With B3LYP-D4/C-PCM with 12 explicit outer waters, we obtain for the aqueous species Al(C9H6NO)(H2O)4²⁺ (octahedral, singlet, ligand bound by 1 phenolic O and 1 ring N; ligand, in any protonation state: 8-hydroxyquinolinate) an average bond distance between Al and the ligand's phenolic O of 1.866 Å, an average distance between Al and the coordinating ring N of the ligand of 2.025 Å, a mean Al–O(H2O) bond length of 1.914 Å, a count of donated hydrogen bonds to outer-sphere water of 8 and a total number of HBs accepted from the outer solvating waters of 1.